Task: estimate the DFT (PBEsol) result for the (10-10) face of Y6AlTe2 (yttrium aluminum telluride) (P-62m, #189) (film thickness 21.3 Å).
Answer: work function 3.17 eV

Task: estimate the mBEEF result for the (10-10) surface of Mg4Rh2Ag3 (P-3m1) (7.7 Å film).
Answer: work function 3.96 eV

Task: estimate the DFT (LDA) result for a (001)-cut slab of Ti-Nb compound Ti2Nb (thickness ≈ 13 Å, Hf substituted for the outermost Ti).
Answer: work function 3.62 eV

Q: What does vdW-DF-C09 give for the (100) face of La-Ir-Au-Ga compound LaIrAuGa2 (P4/nmm, #129) (film thickness 6.4 Å)?
A: The work function is 3.82 eV.